DFT results

* O adsorbate on a stepped Ru(10-15) slab, most favorable site of the most weakly adsorbed atom at a surface coverage of 4.9 O atoms per nm² (5 per supercell), the rest left on the surface: rev-vdW-DF2 O vib. freq. (fixed host, min. of 3 modes) 372 cm-1, middle of the three vibrational frequencies of O (host atoms fixed) 458 cm-1, highest of the three vibrational frequencies of O (host atoms fixed) 510 cm-1